According to HSE06, a missing Bi atom (v(Bi)) in Bi4S7Sn (No. 164) (site 2d at 1/3 2/3 0.16) has a transition level ε(+1/-3) measured from the VBM of 0.52 eV and a transition level ε(+1/-3) measured down from the CBM of 0.56 eV. According to HSE06, a (001)-oriented surface of scheelite lutetium niobate (No. 88) (top layer 2 O, then LuNb, from the bulk band edges) has an electron affinity χ of 3.25 eV. According to r2SCAN, a (110)-oriented surface of argyrodite BrLi6O5P (top layer 2 Li, then O) has a surface formation energy of 0.66 J m⁻². At the r2SCAN+rVV10 with HSE06 band edges level, F on the S site (F(S)) in STe4Zn5 (No. 44) (in the growth that favours it most) shows a defect formation energy ΔHD,q (q = +1, EF = EV) of 0.24 eV, a defect formation energy ΔHD,q (q = 0, EF = EV) of 1.74 eV and a defect formation energy ΔHD,q (q = -1, EF = EV) of 2.37 eV. According to r2SCAN with HSE06 band edges, N vacancy in orthorhombic MgSiN2 (Pna21) (site 4a at 0.11 0.16 0.42) has a transition level ε(+3/+2) measured from the VBM of 0.60 eV, a transition level ε(+3/+2) measured down from the CBM of 4.93 eV, a transition level ε(+2/+1) measured from the VBM of 0.92 eV, a transition level ε(+2/+1) measured down from the CBM of 4.61 eV, a transition level ε(+1/0) measured from the VBM of 3.67 eV and a transition level ε(+1/0) measured down from the CBM of 1.86 eV. At the r2SCAN with HSE06 band edges level, interstitial H in HoAl3(BO3)4 (R32) (in the growth that favours it most) (remark: further charges may be stable) shows a defect formation energy at mid-gap of 1.90 eV. At the r2SCAN level, a neutral missing Fe atom (v(Fe)) in Ba6Fe25S27 (No. 115) (site 8l at 0.38 0.38 0.62, Fe-rich) shows a formation energy of the unrelaxed defect of 0.03 eV and a ΔM_tot of -2 Bohr magnetons. According to r2SCAN, a substitutionally disordered alloy of Zn0.25Mg0.75GeO3 (No. 148) has a ΔE_mix of -0.8 meV per atom, an interaction parameter of mixing Ω_mix of -0.021 eV per shared site, a volumetric mass density of 5.29 g/cm3 and a (V − V_Vegard)/V_Vegard of 0.0 %. At the r2SCAN level, C migration by the interstitial mechanism in ZrSiO4 (zircon-type, charge +4) (remark: this method missed its lab check) shows an Em along [0 0 1] of 2.14 eV. At the r2SCAN level, the (111) surface of HfNiIrAl (F-43m) (ending in half a plane of Ni over Al) shows a work function Φ of 4.46 eV. At the r2SCAN level, a Ge–vacancy defect pair (Ge(La)–v(O)) in A-type lanthanum oxide shows a transition level ε(+3/+1) measured from the VBM of 2.08 eV, a transition level ε(+1/-1) measured from the VBM of 3.37 eV and a transition level ε(-1/-3) measured from the VBM of 3.57 eV. At the r2SCAN with HSE06 band edges level, Mg on Al's site in AlAsO4 (P3121) (in the growth that favours it most) (remark: further charges may be stable) shows a defect formation energy at mid-gap of 1.40 eV. At the HSE06 level, an interstitial H atom (H(i)) in spurrite (CCa5O11Si2) shows a transition level ε(+1/-1) measured from the VBM of 4.16 eV and a transition level ε(+1/-1) measured down from the CBM of 2.23 eV. According to r2SCAN+rVV10, C4H10N4Na2O7 (No. 2) has an exfoliation energy per unit area of 21.3 meV/Å², an exfoliation energy per atom of 21 meV per atom, an ionization potential (IP) of the isolated layer of 4.85 eV and a monolayer EA of 1.67 eV. According to r2SCAN with HSE06 band edges, Ta on Nb's site in Nb2O2(SO4)3 (Pna21) (site 4a at 0.06 0.12 0) (remark: Its formation energy is below zero at every Fermi level, so either the crystal takes up this defect in bulk, or a competing phase that would limit it isn't listed) has a transition level ε(+1/0) measured from the VBM of 1.41 eV and a transition level ε(+1/0) measured down from the CBM of 3.33 eV. At the r2SCAN level, the (011) surface of Ba4MgSi2N6 (Fddd) (ending in Ba over Ba and N, from the bulk band edges) shows an electron affinity χ of -0.07 eV.